Calculated properties

NaBC4O8 in Cmcm / r2SCAN / average electron effective mass: 5.30 m_e
MoFrCl6 in C2/c / r2SCAN+U+rVV10 / average electron effective mass: 4.70 m_e
MgBr2·4H2O in P2_1/c / r2SCAN+rVV10 / average electron effective mass: 0.39 m_e
C3H2Cl3N3 in P2_1/c / r2SCAN+rVV10 / average electron effective mass: 3.70 m_e
Ag3VO4 in Pmn21 / r2SCAN / average electron effective mass: 0.85 m_e
CdBi2O4 in I4_1/amd / r2SCAN / average electron effective mass: 1.60 m_e
In2MgS4 in P4_122 / r2SCAN / average electron effective mass: 0.18 m_e
HfNa6O5 in I4mm / r2SCAN / average electron effective mass: 0.45 m_e